First-principles data

PBEsol predicts that monoclinic Ga2Mn2Y2Ge (C2/m) has a lowest Γ-point phonon frequency excluding acoustic modes (imaginary reported as negative) of 74.93 cm⁻¹.

MACE-MPA-0 (machine-learned potential) predicts that rhombohedral GaScO3 (R-3) has a lowest Γ-point phonon frequency excluding acoustic modes (imaginary reported as negative) of 162.8 cm⁻¹.